DFT results

CH2CO adsorbed on Al/Ru-terminated RuAl(110) by detailed balance with unit sticking on rev-vdW-DF2 (remark: this method missed its lab check on binding energies; some starts fell apart, so it may be short-lived) => lg(k_des/s⁻¹) at T = 200 °C -4.2, lg(k_des/s⁻¹) at T = 300 °C -0.4, lg(k_des/s⁻¹) at T = 400 °C 2.3
hydroxylated alpha-phase Al2O3 (0001) with 15.3 × 10¹⁴ bridging OH groups per cm², O atom (in CH3AlClO3; bonded to 2 O) of the adsorbed product of the step O-AlMeCl* + O3 → O-AlCl(CH2-OOOH)* (earlier: AlMe2Cl monomer binds at O-H and loses Me as CH4), surface coverage 0.73 nm⁻² by r2SCAN ΔSCF on r2SCAN+rVV10 geometries (remark: not checked against measurements; the product may have lower forms) => initial-state part of the O 1s shift (relative to O bonded to 2 O in gaseous O3) -6.19 eV
amorphous multicomponent oxide with In, Ga and Zn cations in a mole ratio of 1:4:1, O atom (neighbours Ga at 1.85 Å (which has 4 O), Ga at 1.92 Å (5 O), Ga at 1.95 Å (4 O); 3.72 Å from the defect) at interstitial H (charge -1; as H on metal; nearest metals In at 1.9 Å, Ga at 1.9 Å, Zn at 2.6 Å, Ga at 2.8 Å and Zn at 3.1 Å) by LAK on r2SCAN geometries (remark: such values missed their lab check; a learned potential made the glass; usually not the lowest form at this charge; includes a lasting rearrangement of the glass) => ¹⁷O QCC (C_Q) 3.27 MHz, quadrupolar asymmetry parameter η_Q 0.07
reaction Cu(Cp)* + O* → Cu(cyclo[CCHCHCHCH])* + OH* on Cu(111) by harmonic transition-state theory on rev-vdW-DF2 (remark: this method missed its lab check on barriers) => log₁₀(k_1/s⁻¹), forward step, per site with θ = 1 for each adsorbed reactant, T = 200 °C 3.3, log₁₀(k_1/s⁻¹), forward step, per site with θ = 1 for each adsorbed reactant, T = 300 °C 4.9, log₁₀(k_1/s⁻¹), forward step, per site with θ = 1 for each adsorbed reactant, T = 400 °C 6.0